{"compound": "tetragonal Al4 Ir1 Pt3 Sr2", "space_group": "P4̄m2, no. 115", "method": "r²SCAN", "highest phonon energy ħω_max [meV]": 44}
{"compound": "tetragonal Ni1 Rh4 Zn5", "space_group": "P4/mmm, no. 123", "method": "r²SCAN", "highest phonon energy ħω_max [meV]": 32}
{"compound": "hexagonal Ge1 Y1 Zn1", "space_group": "P6₃/mmc, no. 194", "method": "r²SCAN", "highest phonon energy ħω_max [meV]": 31}
{"compound": "hexagonal Cu4 Ge2 Zr3", "space_group": "P6̄2m, no. 189", "method": "r²SCAN", "highest phonon energy ħω_max [meV]": 33}
{"compound": "tetragonal Al1 Ga4 Rh1", "space_group": "I4/mcm, no. 140", "method": "r²SCAN", "highest phonon energy ħω_max [meV]": 53}
{"compound": "cubic Pt1 S1 Sb1", "space_group": "P2₁3, no. 198", "method": "PBEsol + spin-orbit coupling", "highest phonon energy ħω_max [meV]": 35}
{"compound": "SrHgSn", "space_group": "P63mc", "method": "PBEsol + spin-orbit coupling", "highest phonon energy ħω_max [meV]": 19}
{"compound": "tetragonal Pd1 Th2", "space_group": "I4/mcm, no. 140", "method": "PBEsol + spin-orbit coupling", "highest phonon energy ħω_max [meV]": 19}
{"compound": "monoclinic In2 La1 Ni2", "space_group": "C2/m, no. 12", "method": "r²SCAN", "highest phonon energy ħω_max [meV]": 28}
{"compound": "D022 TiAl₃", "method": "r²SCAN", "highest phonon energy ħω_max [meV]": 48}
{"compound": "Pt2CuIn", "space_group": "P4/mmm", "method": "PBEsol + spin-orbit coupling", "highest phonon energy ħω_max [meV]": 28}
{"compound": "orthorhombic Ge1 Ir1", "space_group": "Pnma, no. 62", "method": "r²SCAN", "highest phonon energy ħω_max [meV]": 33}
{"compound": "tetragonal B4 Rh4 Y1", "space_group": "P4₂/nmc, no. 137", "method": "r²SCAN", "highest phonon energy ħω_max [meV]": 93}
{"compound": "tetragonal Ag1 Au4 Mg2 Zn1", "space_group": "P4/mmm, no. 123", "method": "PBEsol + spin-orbit coupling", "highest phonon energy ħω_max [meV]": 34}
{"compound": "Heusler LiNi₂Ge", "method": "r²SCAN", "highest phonon energy ħω_max [meV]": 58}
{"compound": "HfZrC2", "space_group": "P4/mmm", "method": "PBEsol + spin-orbit coupling", "highest phonon energy ħω_max [meV]": 85}